| Formula | Symmetry | Method | Remark | Formation energy from the elements [eV/atom] |
|---|---|---|---|---|
| YK3Cl6 | R-3 | TM | - | -2.25 |
| Pb6Te3Se2S | Pmm2 | r2SCAN meta-GGA | - | -0.57 |
| CaPS3 | C2/m | rev-vdW-DF2 | - | -1.14 |
| Ga2TiHf2 | P4/mbm | r2SCAN meta-GGA | - | -0.53 |
| Sn2KRb3I12 | P1 | DFT (PBEsol) | - | -1.07 |
| FeCuPt3Pd4 | Fmm2 | r2SCAN meta-GGA | - | -0.16 |
| Ag2AuSr | R3m | MS0 | doubtful: it includes the strain energy of another functional's geometry | -0.37 |
| Ag3In | I4/mmm | PET-MAD-S 1.6 (machine-learned potential) | - | -0.04 |
| Al3RuNb2 | P63/mmc | MACE-MPA-0 (machine-learned potential) | - | -0.48 |
| Al4InAsSb4 | Imm2 | PET-OMat-S (machine-learned potential) | - | -0.18 |
| WTaN | P4/nmm | HSE06 hybrid DFT | doubtful: it includes the strain energy of another functional's geometry | -0.79 |
| SnNbTi2 | Ama2 | HSE06 hybrid DFT | doubtful: it includes the strain energy of another functional's geometry | -0.29 |